Calculated properties

Al6As5P (#6) by r2SCAN meta-GGA -> conduction-band effective mass 0.31 m_e
θ-Al2O3 (#12), under +4.5% shear between [010] and [100] by r2SCAN meta-GGA -> conduction-band effective mass 0.40 m_e
Bi2SeTe2, nanosheet, +2% in-plane uniaxial strain perpendicular to the shortest lattice vector, other dimensions fixed by DFT (PBE) -> conduction-band effective mass 0.10 m_e
ordered Ge0.6Si0.4 (#166) by DFT (PBEsol) (remark: doubtful: the gap is so narrow that the bands may be inverted) -> conduction-band effective mass 0.26 m_e
LuO6ScY2 (#121) by r2SCAN meta-GGA -> conduction-band effective mass 0.89 m_e
Ge2Hf3N8Si (#6) by mBJ -> conduction-band effective mass 0.51 m_e
Ga2O4Sr (#9) by mBJ -> conduction-band effective mass 0.47 m_e
AgNaO6Ta2 (#146), pressurized to 2 GPa by DFT (PBEsol) -> conduction-band effective mass 0.46 m_e
O2Ti (#137) by DFT (PBEsol) -> conduction-band effective mass 0.76 m_e [lab value: O2Ti (anatase, I41/amd): electron mass = 1 m_e (single crystal)]
GaInO6Sc2 (#146) by r2SCAN meta-GGA -> conduction-band effective mass 0.43 m_e
ordered Sn0.25Si0.75O2 (#71) by DFT (PBE) -> conduction-band effective mass 0.33 m_e
TlScF4 (P4/mmm) by WC -> conduction-band effective mass 0.56 m_e
ordered Sn0.5Si0.5O2 (#18) by r2SCAN+rVV10 -> conduction-band effective mass 0.29 m_e
Hf2ZrSiO8 (Amm2), on the lattice of Hf2ZrTiO8 by mBJ (remark: doubtful) -> conduction-band effective mass 1.88 m_e
In2N4ScY (#166) by DFT (PBEsol) (remark: doubtful) -> conduction-band effective mass 0.20 m_e
ordered Mg0.5Zn0.5Se (#156) by DFT-LDA -> conduction-band effective mass 0.13 m_e